Calculated properties

## dried amorphous SiO2, with strained, exposed Si and 1.4 free OH per nm², C atom (in C7H6O; bonded to 3 C) of reacted benzaldehyde (inserted into a surface Si-O bond), coverage 0.69 per nm²
PBEsol ΔSCF on r2SCAN+rVV10 geometries results
remark: not checked against measurements; one small patch, and a learned potential made the glass; the surface is metastable, as it has a lower form; other products may be lower
core-level C 1s binding-energy shift (relative to C bonded to 3 C in gaseous benzaldehyde): -0.86 eV